Q: What does PET-OMAD-S (machine-learned potential) give for tetragonal LaAuAl5 (P4/mmm, no. 123)?
A: The ΔHf is -0.3 eV per atom.

Q: What does HSE give for HfSn2GeO8 (P2/m)?
A: The calculated VBM–CBM gap is 3.5 eV.

Q: What does PBEsol+SOC give for tetragonal Sr4GeS5 (I4, no. 79) (at 2 GPa)?
A: The calculated Eg^dir is 2.516 eV.

Task: estimate the sX-LDA result for trigonal C5Ge4Si3 (P3m1, no. 156).
Answer: calculated VBM–CBM gap 0.0 eV

Task: estimate the LDA result for tetragonal ordered In0.75Ga0.25P (P-4m2, no. 115).
Answer: average volume per atom 24 Å^3/atom

Task: estimate the HSE12s result for ZrPb (Cmcm).
Answer: lowest zone-center optical phonon frequency (negative if imaginary) 18.71 cm⁻¹

Q: What does r2SCAN+rVV10 give for orthorhombic BeZn2O3 (Imm2, no. 44)?
A: The ΔHf is -2.1 eV per atom.

Q: What does r²SCAN give for Rb2SiP2 (Ibam) (on the lattice of K2SiP2)?
A: The mean nearest-neighbour (NN) spacing is 2.690 Å and the average nearest-neighbor distance at the 10-coordinate Rb site is 3.471 Å.